Computed values

β-Si3N4 [P63/m], N on Si's site, charge -2, spin 1/2, about C1 symmetry, nucleus: Si with 4 N at 1.72 to 1.77 Å, 2.8 Å from the atom with the most spin; DD-PBE0 on HSE06 geometries; N↑ − N↓ in the atom's Voronoi cell: 0.015 electrons
w-AlN, Li–vacancy complex (LiAl–VN), in its lowest form at each charge; r2SCAN (remark: not checked against measurements); ε(+1/0) − E_v: 1.24 eV; pressure coefficient of ε(+1/0) − E_V: -26 meV/GPa; d(E_C − E_T)/dp, +1/0 level: 68 meV/GPa
(101)-oriented α-cristobalite SiO2 capped with 4.9 NH2 per nm² of surface, reaction BuSH → SBu* + H* (by S-H scission, opening one of the surface's Si-O bonds; BuSH = butanethiol), 1.63 nm² cell, gas at 10 Pa; transition-state theory on r2SCAN+rVV10 (remark: this method missed its lab check on sticking probabilities; the product can fall back, so it assumes a further step that takes 1 s; the slab has a lower form; the surface is metastable, as it has a lower form; with estimated vibrations); log10(r_net / s⁻¹) per site at 150 °C, competing reactions neglected: -29.8; log10(r_net / s⁻¹) per site at 250 °C, competing reactions neglected: -27.0; log10(r_net / s⁻¹) per site at 350 °C, competing reactions neglected: -25.1; log10(r_net / s⁻¹) per site at 450 °C, competing reactions neglected: -23.8
dissociation of Ta(NH)Cl5* into Ta(NH)Cl4* and Cl* on N-terminated ε-TaN(10-11); rev-vdW-DF2 (remark: this method missed its lab check); forward barrier E_a,fwd, referenced to the adsorbed reactant: 0.03 eV
reaction CHC* → CH* + C* on Ni/Si-terminated NiSi(010) (axes b < a < c); r2SCAN+rVV10//rev-vdW-DF2 (remark: not checked against measurements); reaction energy for separately adsorbed reactants and products: -0.34 eV
RhCl(PF3)2* + H* -> Rh(PF3)2* + HCl* on Al/Rh-terminated RhAl (110); r2SCAN+rVV10//rev-vdW-DF2 (remark: this method puts whole depositions too far uphill); reaction energy for separately adsorbed reactants and products: 0.85 eV
Sn(NMe2)4 adsorbed on fluorinated monoclinic ZrO2(-111), with 18.0 F per nm², coverage 0.75 per nm², intact; r2SCAN+rVV10 (remark: the surface is metastable, as it has a lower form; a bond of the surface opens); E_def(surface): 2.17 eV; energy cost of distorting the adsorbate from its free geometry to its adsorbed geometry: 0.82 eV; interaction energy of the deformed adsorbate and surface: -5.16 eV; E_c^nl contribution to E_ads: -0.48 eV
hydroxylated wurtzite ZnO(10-10) surface with 3.0 terminal OH, 3.0 bridging OH and 3.0 adsorbed H2O per nm², band of the bend of OH bonded to Zn (mixed with the torsion of OH2 bonded to Zn; 4 modes per cell), 1.3 nm² cell; r2SCAN+rVV10 (remark: such values missed their lab check in r2SCAN+rVV10); intensity-weighted band centre (harmonic): 717 cm^-1; harmonic wavenumber after deuteration (H → D): 536 cm^-1